Within r2SCAN+rVV10 on rev-vdW-DF2 geometries, an ordered monolayer of the thiol C7H8S (R-SH → RS* + H*, R = benzyl, H* on a surface anion) on clean rutile SnO₂(110) (2.33 molecules per nm², 1 per cell) (remark: not checked against measurements; sensitive to the slab's thickness) is found to have a reaction energy per molecule (from the uncoated surface and the gas, negative if favourable) of -2.52 eV.
An ordered monolayer of the carboxylic acid C12H24O3 (R-COOH → RCOO* + H*, R = 11-hydroxyundecyl, H* on a surface anion) on adsorbate-free monoclinic ZrO₂(1̄11) surface (4.51 molecules per nm², 2 per cell) was studied in BEEF-vdW on rev-vdW-DF2 geometries (remark: not checked against measurements), where its reaction energy per molecule (from the uncoated surface and the gas, negative if favourable) equals -2.17 eV.
Within rev-vdW-DF2, an ordered monolayer of the thiol C12H26S (R-SH → RS* + ½ H2, R = dodecyl) on clean niobium (110) surface (3.72 molecules per nm², 2 per cell) (remark: not checked against measurements) is found to have a reaction energy per molecule (from the uncoated surface and the gas, negative if favourable) of -3.67 eV, a reaction energy per area (from the uncoated surface and the gas, negative if favourable) of -13.7 eV/nm² and a work function of the uncoated surface of 4.69 eV.
An ordered monolayer of the phosphonic acid C6H7O3P (R-PO(OH)2 → RPO3* + H2, R = phenyl) on clean platinum (111) surface (5 molecules per nm², 2 per cell) was studied in rev-vdW-DF2 (remark: not checked against measurements), where its reaction energy per molecule (from the uncoated surface and the gas, negative if favourable) equals -0.22 eV, its reaction energy per area (from the uncoated surface and the gas, negative if favourable) equals -1.1 eV/nm² and its work function of the uncoated surface equals 5.97 eV.
An ordered monolayer of the phosphonic acid C10H6F17O3P (R-PO(OH)2 → RPO3* + H2, R = 1H,1H,2H,2H-perfluorodecyl) on clean aluminum (111) surface (3.63 molecules per nm², 1 per cell) was studied in r2SCAN+rVV10 on rev-vdW-DF2 geometries (remark: not checked against measurements; a thicker slab binds a little more weakly), where its reaction energy per molecule (from the uncoated surface and the gas, negative if favourable) equals -4.19 eV.
Within rev-vdW-DF2, an ordered monolayer of the carboxylic acid C12H24O2 (R-COOH → RCOO* + ½ H2, R = undecyl) on bare Ir(111) (3.93 molecules per nm², 1 per cell) (remark: not checked against measurements; a thicker slab probably binds a little more strongly) is found to have a reaction energy per molecule (from the uncoated surface and the gas, negative if favourable) of -1.62 eV and a reaction energy per area (from the uncoated surface and the gas, negative if favourable) of -6.4 eV/nm².
An ordered monolayer of the sulfonic acid C4H10O3S (R-SO3H → RSO3* + ½ H2, R = butyl) on bare Ta(110) (4.35 molecules per nm², 1 per cell) was studied in rev-vdW-DF2 (remark: not checked against measurements), where its reaction energy per molecule (from the uncoated surface and the gas, negative if favourable) equals -2.73 eV, its reaction energy per area (from the uncoated surface and the gas, negative if favourable) equals -11.9 eV/nm² and its work function of the uncoated surface equals 5.03 eV.
Within rev-vdW-DF2, an ordered monolayer of the phosphonic acid C6H7O3P (R-PO(OH)2 → RPO3H* + ½ H2, R = phenyl) on clean rhodium (111) surface (4.02 molecules per nm², 2 per cell) (remark: not checked against measurements) is found to have a reaction energy per molecule (from the uncoated surface and the gas, negative if favourable) of -1.86 eV, a reaction energy per area (from the uncoated surface and the gas, negative if favourable) of -7.5 eV/nm² and a work function of the uncoated surface of 5.45 eV.
Within optB88-vdW on rev-vdW-DF2 geometries, an ordered monolayer of the carboxylic acid C19H38O2 (R-COOH → RCOO* + H*, R = octadecyl, H* on a surface anion) on bare β-Ga₂O₃(010) (1.46 molecules per nm², 1 per cell) (remark: not checked against measurements; the uncoated surface has a lower, rebuilt form) is found to have a reaction energy per molecule (from the uncoated surface and the gas, negative if favourable) of -5.10 eV.
An ordered monolayer of the amine C6H7N (R-NH2 → RNH2*, R = phenyl) on bare tetragonal SrTiO3(001), TiO2-ended (4.95 molecules per nm², 3 per cell) was studied in optB88-vdW on rev-vdW-DF2 geometries (remark: not checked against measurements; not every molecule is bonded to the surface), where its reaction energy per molecule (from the uncoated surface and the gas, negative if favourable) equals -1.35 eV.
Within r2SCAN+rVV10 on rev-vdW-DF2 geometries, an ordered monolayer of the silanetriol C12H28O3Si (O-H* + R-Si(OH)3 → O-Si(OH)2R* + H2O, R = dodecyl) on Si(111), with one OH on each top Si atom (3.91 molecules per nm², 2 per cell) (remark: not checked against measurements; the silanes aren't cross-linked) is found to have a reaction energy per molecule (from the uncoated surface and the gas, negative if favourable) of -1.77 eV.
Within optB88-vdW on rev-vdW-DF2 geometries, an ordered monolayer of the carboxylic acid C9H18O2 (R-COOH → RCOO* + H*, R = octyl, H* on a surface anion) on pristine AlN(101̄0) (3.24 molecules per nm², 1 per cell) (remark: not checked against measurements) is found to have a reaction energy per molecule (from the uncoated surface and the gas, negative if favourable) of -5.50 eV.
An ordered monolayer of the sulfonic acid C12H26O3S (R-SO3H → RSO3* + ½ H2, R = dodecyl) on clean silver (111) surface (4.63 molecules per nm², 1 per cell) was studied in rev-vdW-DF2 (remark: not checked against measurements), where its reaction energy per molecule (from the uncoated surface and the gas, negative if favourable) equals -1.73 eV, its reaction energy per area (from the uncoated surface and the gas, negative if favourable) equals -8.0 eV/nm² and its work function of the uncoated surface equals 4.77 eV.
An ordered monolayer of the carboxylic acid C7H6O2 (R-COOH → RCOO* + H*, R = phenyl, H* on a surface anion) on bare GaN(10-10) (2.43 molecules per nm², 2 per cell) was studied in r2SCAN+rVV10 on rev-vdW-DF2 geometries (remark: not checked against measurements), where its reaction energy per molecule (from the uncoated surface and the gas, negative if favourable) equals -4.01 eV.
An ordered monolayer of the carboxylic acid C19H38O2 (R-COOH → RCOO* + ½ H2, R = octadecyl) on uncoated W₂N(001) in the tetragonal β-Mo₂N structure type (3.64 molecules per nm², 2 per cell) was studied in optB88-vdW on rev-vdW-DF2 geometries (remark: not checked against measurements; the uncoated surface has a lower, rebuilt form), where its reaction energy per molecule (from the uncoated surface and the gas, negative if favourable) equals -4.86 eV.
An ordered monolayer of the thiol C6HF5S (R-SH → RS* + H*, R = pentafluorophenyl, H* on a surface anion) on clean rutile TiO₂(110) (3.49 molecules per nm², 2 per cell) was studied in BEEF-vdW on rev-vdW-DF2 geometries (remark: not checked against measurements; sensitive to the slab's thickness; not every molecule is bonded to the surface; protons moved, so the layer isn't quite the equation's product), where its reaction energy per molecule (from the uncoated surface and the gas, negative if favourable) equals -0.73 eV.